DFT results

| crystal | case | theory | remark | interaction energy at a separation of 1.4 Å [eV] | interaction energy at a separation of 1.5 Å [eV] |
|---|---|---|---|---|---|
| isolated neutral N–Ir atom pair | zero of energy at infinitely separated atoms, lowest electronic state obtained | scalar-relativistic LDA | not checked against measurements; lacks spin-orbit coupling, which matters here | -6.289 | -7.773 |